Computed values

1. Li6NI3 (I4/m): r2SCAN electron effective mass 0.35 m_e
2. Cr2Ti6O15 (P-1): r2SCAN+U electron effective mass 2.20 m_e
3. cesium aluminum sulfide (CsAlS₃) (Cc): r2SCAN+rVV10 electron effective mass 2.70 m_e
4. calcium copper oxide (Ca₂Cu₃O₅) (Cmmm): r2SCAN electron effective mass 2.50 m_e